Computed values

According to r²SCAN, the (001) surface of BaPtSi3 [I4mm] (ending in Ba over Si and, on the other side, ending in Pt over 2 Si) has a surface energy averaged over both terminations of 1.03 J m-2 and an isotropic part of the mean tensile surface stress of 0.6 N/m.
According to r²SCAN, vacancy-mediated sulfur diffusion on the oxygen sublattice in polar orthorhombic HfO$_{2}$ [Pca2$_{1}$, No. 29] (q=0) (remark: At the highest saddle the closed shell isn't the lowest electronic state) has a migration barrier height along [1 0 0] of 2.76 eV, an energy at the top of the highest solute-atom jump of 1.77 eV and a migration barrier ΔE$_{m}$ in all three dimensions (upper limit) of 2.86 eV.
At the r²SCAN level, the (101) surface of Pt2ZnAl [P4/mmm] (ending in half a plane of Zn over Pt) shows a surface formation energy of 1.5 J m-2.
At the r²SCAN with HSE06 band edges level, a lithium atom occupying a strontium lattice site in double perovskite Sr$_{2}$InTaO$_{6}$ shows a charge-state transition level (1-/0) referenced to the VBM of 0.95 eV and a charge-state transition level (1-/0) under the CBM of 4.90 eV.
At the r²SCAN level, 4H-BaRhO$_{3}$ (0001) (Rh-terminated, with BaO$_{3}$ beneath and, on the other side, BaO$_{3}$-terminated, with Rh beneath) shows a surface energy averaged over both terminations of 1.12 J m-2 and an isotropic part of the mean tensile surface stress of -0.2 N/m.
At the r²SCAN with HSE06 band edges level, a hydrogen interstitial in K$_{3}$MnCrO$_{8}$ [R3m, No. 160] (in equilibrium with the phases into which the crystal would decompose) (remark: further charges may be stable; Its formation energy is below zero at every Fermi level, so either the crystal takes up this defect in bulk, or a competing phase that would limit it isn't listed) shows a charge-state +1 formation energy (E$_{F}$ at the VB maximum) of -1.04 eV and a charge-state 0 formation energy (E$_{F}$ at the VB maximum) of -0.26 eV.
According to r²SCAN+rVV10 with HSE06 band edges, an aluminum atom occupying a titanium lattice site in RbTi$_{2}$Br$_{9}$ [P2/c, No. 13] (remark: further charges may be stable) has a PL band width W(300 K) for electron capture by the 0 state of 0.47 eV.
According to PBE0, F on O's site next to interstitial H in ZrSiO4 [I41/amd] (remark: the host may rearrange around F_O(-1)) has a pair binding energy for F$_\text{O}^{1-}$ + H$_\text{i}^{1-}$ -> (F$_\text{O}$-H$_\text{i}$)$^{2-}$ (positive if bound) of -0.06 eV.
At the r²SCAN+rVV10 with HSE06 band edges level, an antimony atom occupying a tellurium lattice site in Sn$_{2}$TeSe$_{6}$ [C2/m, No. 12] shows a zero-phonon line (ZPL) for electron capture at q = 0 of 0.37 eV and a structural relaxation energy after a defect of charge 0 captures an electron of 0.17 eV.
At the r²SCAN level, a dilute Ge solute in TiFeP [Pnma] (remark: it replaces P; with a chemical potential of -2.33 eV for the replaced atom) shows an enthalpy of dissolution of the solute from its elemental form of -0.82 eV.
According to HSE, Bi$_{2}$Fe$_{4}$O$_{9}$ (100) [Pbam, No. 55] (Bi-terminated, with FeO beneath, from the bulk band edges) has an electron affinity of 1.9 eV.
According to r²SCAN+rVV10 with HSE06 band edges, a fluorine atom occupying an oxygen lattice site in C$_{11}$H$_{13}$ClN$_{2}$O$_{2}$ [P2$_{1}$, No. 4] (site 2a at 0.41 0.21 0.93) has a number of unpaired electrons (q = +1) of 0.00, a number of unpaired electrons (q = 0) of 1 and a number of unpaired electrons (q = -1) of 0.00.
According to r²SCAN+rVV10, La$_{2}$S$_{3}$ (100) [Pnma, No. 62] (S-terminated, with S and LaS beneath) has a surface formation energy of 0.7 J m-2.
According to HSE, AuScO$_{2}$ (11$\bar{2}$0) [R$\bar{3}$m, No. 166] (AuScO$_{2}$-terminated, with AuScO$_{2}$ beneath, from the bulk band edges) has an electron affinity of 1.8 eV.
According to r²SCAN, the (O_P + P_O) defect complex in PtP$_{2}$O$_{7}$ [P2$_{1}$/c, No. 14] (charge: 0) (remark: ends as another defect, in which an exchanged atom lies far from the site that it was given) has a defect formation energy E$_{form}$ of a closely spaced antisite pair of 9.38 eV.
According to r²SCAN, a neutral Pd vacancy in Ca5Pd2 [C2/c] (Pd-rich) has a ΔE$_{f}$ of 1.9 eV.